Simulation summary

Task: estimate the PBEsol ΔSCF on r2SCAN geometries result for F in an interstitial position (F_i) in IGZO (InGaZnO4) in P2/m (Ga and Zn ordered in rows, charge -1, atom: Zn with 5 O at 1.99 to 2.30 Å and 1 F at 2.02 Å, 2.0 Å from the defect) (remark: such values missed their lab check, which had only other elements).
Answer: core-level Zn 2p binding-energy shift (relative to the perfect crystal) -0.48 eV